Calculated properties

| Formula | Symmetry | System | Functional | Remark | Substitution energy E_sub [eV] |
|---|---|---|---|---|---|
| Ba6NiCu | No. 163 | substitutional Zn on the Ni site, on 1 of 4 sublattice sites | PET-OMat-S (machine-learned potential) | - | -0.1 |
| alpha-NiMoO4 | - | substitutional Sb on the Ni site (site 2 of 2), on 1 of 4 sublattice sites | r2SCAN+rVV10 | - | 2.5 |
| Sn3O4 | No. 14 | substitutional Ta on the Sn site (3-fold site), on 1 of 12 sublattice sites | PET-OMat-S (machine-learned potential) | doubtful: it includes the strain energy of another functional's geometry | 0.2 |
| ZrTiSe4 | P2/m | Cl substituting for Se (next to 1 Ti and 2 Zr), 1 in 16 | DFT-r2SCAN | doubtful: it includes the strain energy of another functional's geometry | -0.9 |
| Sr2CaAg2Al7 | C2/m | Cd substituting for Al (6-fold site), 1 in 21 | DFT-PBEsol | - | 0.1 |
| Ca2LaTaO6 | No. 148 | substitutional Zr on the Ta site, on 1 of 7 sublattice sites | DFT-r2SCAN | doubtful | 1.9 |
| Sr2Ag3InBi4 | C222 | Mg substituting for Ag (4-fold site), 1 in 9 | DFT-r2SCAN | - | -0.4 |
| BaI2O6 | No. 15 | substitutional Cl on the O site (site 3 of 3), on 1 of 24 sublattice sites | DFT-HSE06 | - | 1.9 |
| SnGe2Si4 | No. 5 | substitutional P on the Si site (site 2 of 8), on 1 of 16 sublattice sites | DFT-HSE06 | - | 0.5 |
| MgCd2Hg4Te7 | P1 | Ag substituting for Hg (site 2 of 4), 1 in 8 | DFT-HSE06 | - | 0.9 |
| Nb3S4 | No. 176 | substitutional Al on the Nb site, on 1 of 12 sublattice sites | r2SCAN+rVV10 | - | 1.2 |
| hP12-WB2 | No. 194 | substitutional Ge on the W site, on 1 of 16 sublattice sites | MACE-MPA-0 (machine-learned potential) | - | 3.9 |
| AgCrTiS4 | No. 24 | substitutional As on the S site (next to 1 Ag, 2 Cr and 1 Ti), on 1 of 16 sublattice sites | DFT-r2SCAN | - | 2.2 |
| AgCu2PS4 | I-42m | Hg substituting for Cu, 1 in 8 | DFT-PBEsol | - | 1.9 |
| GdOs2Si2 | No. 139 | substitutional Mo on the Os site, on 1 of 10 sublattice sites | DFT-r2SCAN | - | 1.2 |
| Ba4IrO6 | No. 167 | substitutional Cs on the Ba site (8-fold site), on 1 of 16 sublattice sites | DFT-r2SCAN | doubtful: the cells may differ in a second way, such as a distortion that only some of them made, so their differences needn't come from the stated change | 2.9 |
| WMoS2Se2 | No. 156 | substitutional As on the Se site (next to 3 Mo), on 1 of 8 sublattice sites | rev-vdW-DF2 | - | 1.4 |
| MnFe2Pd2Ni7 | No. 115 | substitutional Co on the Pd site, on 1 of 8 sublattice sites | DFT-r2SCAN | - | 0.2 |
| MgCd5HgTe7 | No. 1 | substitutional Bi on the Te site (site 5 of 7), on 1 of 14 sublattice sites | MS-PBEl | doubtful: it includes the strain energy of another functional's geometry | 1.9 |
| Al6BP7 | R3m | As substituting for P (site 4 of 7), 1 in 21 | DFT (LDA) | doubtful: it includes the strain energy of another functional's geometry | 0.4 |
| Y4SbBi3 | No. 13 | substitutional Se on the Bi site (site 3 of 3), on 1 of 12 sublattice sites | DFT-HSE06 | - | -1.7 |
| Y4Ge2N | No. 139 | substitutional As on the Ge site, on 1 of 10 sublattice sites | DFT-PBEsol | - | -0.6 |
| gamma2-Mn5Al8 | R3m | Si substituting for Mn (next to 6 Al and 6 Mn), 1 in 10 | DFT-PBEsol | doubtful | 0.3 |
| Ti3Zn2O | P4132 | Ga substituting for Zn, 1 in 8 | DFT-PBEsol | - | -0.7 |